Simulation summary

| formula | system | theory | remark | 2D density of Ba(film)···Au(electrode) close contacts [per nm²] | shortest contact distance between film Ba and electrode Au atoms [Å] | average length of interfacial contacts between Ba atoms of the film and Au atoms of the electrode [Å] |
|---|---|---|---|---|---|---|
| short-circuited Au(001)/BaTiO3(001)/Au(001) capacitor with a tetragonal P4mm film | 17 cation planes thick, ending in BaO, fcc Au strained to fit the film, abrupt single-domain model, at the interface that the polarization points toward | r²SCAN+rVV10 | not checked against measurements | 31.8 | 3.29 | 4.03 |